Calculated properties

At the PBEsol on r2SCAN geometries level, the recoil ejection of NH from the surface of GaN(10-10), with one OH on each top Ga and one H on each top N (kick along the outward normal to the group NH as a whole, which has 3 N-Ga bonds to the surface and whose N lies 2.22 Å below the highest atom, 0.99 nm² cell at 0 K) (remark: not checked against measurements) shows an unrelaxed removal energy of neutral NH (all atoms fixed) of 6.90 eV.

At the PBEsol on r2SCAN geometries level, the recoil ejection of Hf(OH) from the surface of amorphous HfO2 with 6.7 OH per nm² (COM kick to Hf(OH) along the outward normal, 6 Hf-O bonds to slab, group's Hf at depth 2.22 Å from topmost atom, A_cell = 1.19 nm², T = 0 K) (remark: not checked against measurements; a learned potential made the glass) shows an unrelaxed removal energy of neutral Hf(OH) (all atoms fixed) of 19.87 eV.

According to HSE06 on r2SCAN geometries, the recoil ejection of H from the surface of H/Si0.5Ge0.5(100)-(2×1) (1 H per dimer atom) + HCl (2.4 nm⁻²) (T = 0 K, cell area A = 1.22 nm², outward recoil ⊥ surface, H bound to 1 surface Ge, height −1.84 Å relative to the topmost atom) (remark: not checked against measurements) has an energy to remove a neutral H atom to infinity without relaxation of 3.15 eV.

According to r²SCAN, the recoil ejection of Mo from the surface of pristine Mo(100) after an uptake of 5.1 S atoms nm⁻² (out-of-plane outward kick to Mo, surface bonds 9 Mo-Mo and 2 Mo-S, 1.06 Å below the highest atom, 0.79 nm² cell, T 0 K) (remark: this method missed its lab check on differences between elements' cohesive energies) has an energy to remove a neutral Mo atom to infinity without relaxation of 6.43 eV.

According to r2SCAN+rVV10 on r2SCAN geometries, the recoil ejection of SiBr from the surface of Si(111), with one H on each top Si atom, then modified (H replaced by Br: 7.8 per nm²) (kick along the outward normal to the group SiBr as a whole, which has 3 Si-Si bonds to the surface and whose Si lies 2.23 Å below the highest atom, 1.15 nm² cell at 0 K) (remark: the same calculation in r2SCAN missed its lab check on differences between elements' cohesive energies) has an unrelaxed removal energy of neutral SiBr (all atoms fixed) of 6.40 eV.

At the r2SCAN+rVV10 on r2SCAN geometries level, the recoil ejection of O from the surface of α-quartz SiO2(10-10) with 7.6 vicinal silanols per nm² (kick along the outward normal to the O atom, which has 2 O-Si bonds to the surface and lies 1.12 Å below the highest atom, 1.31 nm² cell at 0 K) (remark: not checked against measurements) shows an energy to remove a neutral O atom to infinity without relaxation of 9.56 eV.